Task: estimate the PBE result for triclinic Ge1 N4 O2 Si2 Ti1 (space group No. 1).
Answer: cell volume per atom 13.8 Å3/atom